Calculated properties

Ga4Ca3Si2 (C2/m, No. 12) by PBEsol => bulk modulus K 58 GPa
Al3TiZr2 (P63/mmc, No. 194) by PET-MAD-S 1.6 (machine-learned potential) => bulk modulus K 102 GPa
MgTa2Se4 (Pnnm) by PET-MAD-S 1.6+D3(BJ) (machine-learned potential) => bulk modulus K 80 GPa
MgN6 (Fddd) by PBEsol (remark: doubtful: it relaxed to a cell whose proportions differ from the given one's by over 8%) => bulk modulus K 10 GPa
alpha-MnS (Fm-3m) by PBEsol => bulk modulus K 70 GPa; vs measured: bulk modulus 81 GPa (298 K, isothermal)
Hf3Co2Cu (P4/mmm) by PET-OMat-S (machine-learned potential) => bulk modulus K 139 GPa
ordered HfSi0.5Ge0.5 (P4/mmm, No. 123) by AM05 => bulk modulus K 128 GPa
Li2MgZnN2 (R3m) by PET-OMat-S (machine-learned potential) => bulk modulus K 106 GPa
PtCu4Ga (P-3m1) by PBEsol => bulk modulus K 175 GPa
Fe2Ti2Zr2As3 (Amm2, No. 38) by r²SCAN => bulk modulus K 173 GPa
Ga3Al2Zn2Ba (Cm, No. 8) by PET-MAD-S 1.6 (machine-learned potential) => bulk modulus K 56 GPa
CuNi8Co4 (C2/m, No. 12) by PBEsol => bulk modulus K 228 GPa
rock-salt YSb (Fm-3m) by PET-OMat-S (machine-learned potential) => bulk modulus K 60 GPa; vs measured: bulk modulus 58 GPa
AuPdTi3Zr (I4/mmm, No. 139) by PBEsol => bulk modulus K 139 GPa
Au4La (I4/mmm, No. 139) by r²SCAN => bulk modulus K 105 GPa
MgPb4Se4S (I4, No. 79) by PET-MAD-S 1.6 (machine-learned potential) => bulk modulus K 47 GPa
Pd4NiCu5Rh2 (I4mm, No. 107) by PET-OMat-S (machine-learned potential) => bulk modulus K 163 GPa
Ni3Pd2Pt2Fe (P2/m, No. 10) by r²SCAN => bulk modulus K 201 GPa
InBa3O (Pm-3m, No. 221) by HSE06 => bulk modulus K 34 GPa
Al3BP3As (Pmm2) by PET-OMAD-S (machine-learned potential) => bulk modulus K 91 GPa
Ag5MgCa (I-4m2, No. 119) by PET-OMAD-S (machine-learned potential) => bulk modulus K 73 GPa
Ca7SrN4H4 (R3m, No. 160) by PET-OMAD-S (machine-learned potential) => bulk modulus K 55 GPa
Y2C3N6 (C2/m, No. 12) by r²SCAN => bulk modulus K 110 GPa
PbCs4Ge3Sb4 (Cm, No. 8) by PET-MAD-S 1.6+D3(BJ) (machine-learned potential) => bulk modulus K 23 GPa
V3Ti2C4 (C2/m, No. 12) by PET-OMAD-S (machine-learned potential) => bulk modulus K 226 GPa
Cu7Au6 (R-3m, No. 166) by MACE-MPA-0 (machine-learned potential) => bulk modulus K 123 GPa
Ti2SiAsTe2 (P-4m2, No. 115) by rVV10 => bulk modulus K 49 GPa
Ni5Mo (P-62m, No. 189) by PET-OMat-S (machine-learned potential) => bulk modulus K 216 GPa
InRb2Br5 (P4/mmm, No. 123) by PBEsol+D3 => bulk modulus K 18 GPa
VGe2 (vanadium digermanide) (P6222, No. 180) by r²SCAN => bulk modulus K 147 GPa
W3Ag (Immm) by PBEsol => bulk modulus K 264 GPa
In2Al2GaP4As (Imm2) by PET-OMAD-S (machine-learned potential) => bulk modulus K 71 GPa